DFT (r2SCAN) run on CrMo(PO4)2 (space group C2/m) finished: average volume per atom = 11.0 A^3/atom
HSE06 with spin-orbit coupling run on Li3ZnInGe2 (space group R3m, rhombohedral) finished: computed bandgap = 0.14 eV
DFT (r2SCAN) run on C14 CeOs2 (space group P63/mmc) finished: formation energy from the elements = -0.24 eV atom⁻¹
r²SCAN with spin-orbit coupling run on KMgBi (space group P4/nmm, tetragonal) finished: signed inversion gap at the r2SCAN level (positive if normal, negative if inverted) = 0.43 eV